| Formula | Symmetry | System | Functional | Remark | Result |
|---|---|---|---|---|---|
| GaAl₂BAs₄ | P-42m | ε_biax = +2.4% in the (001) plane, all other strains zero | MACE-MPA-0 (machine-learned potential) | - | strain energy 12.20 meV atom⁻¹; mean in-plane stress (negative in compression) 3.695 GPa |
| ordered InSe₀.₁₂₅S₀.₁₂₅Te₀.₇₅ | Cmm2 | - | PBE | doubtful: the gap is so narrow that the bands may be crossed or inverted | calculated Eg^dir 0.046 eV |
| R-phase bismuth iron oxide | - | +1.5% biaxial strain parallel to (0001) | r2SCAN | - | calculated VBM–CBM gap 1.76 eV |
| BaBiO2Cl | Cmcm | +1% biaxial strain in the (001) plane | PBE+D4 | doubtful | conduction-band effective mass 0.86 m₀ |
| NbBiBa₂O₆ | P4/mmm | pressure: 10 GPa | r2SCAN+D3(BJ)-ATM | - | cell volume per atom 14.7 Å³/atom |
| PbLi₂Sb₂O₇ | I4/mmm | - | MACE-MPA-0 (machine-learned potential) | - | ΔEf -1.66 eV per atom |
| AuAg9InSn | P4mm | +1% uniaxial strain along [001] | r2SCAN | - | mean transverse normal strain -0.412 % |
| ordered AgAlSe₁.₅Te₀.₅ | C2 | - | mBJ | - | conduction-band effective mass 0.20 m₀ |